Calculations on a Ga atom (neighbours O at 1.92, 1.95, 1.98, 2.00 and 2.03 Å; H at 1.83 Å; nearest metal Zn at 2.85 Å; 1.83 Å from the defect) at interstitial H (charge -1; as H on metal; nearest metals Ga at 1.8 Å, In at 1.9 Å, Ga at 2.7 Å, Zn at 3.0 Å and In at 3.1 Å) in InGaZnO4 (amorphous) with HSE06 on r2SCAN geometries (remark: such values missed their lab check; a learned potential made the glass; usually not the lowest form at this charge) yield a NQCC C_Q for Ga-71 of 10.6 MHz and an EFG asymmetry parameter η of 0.40.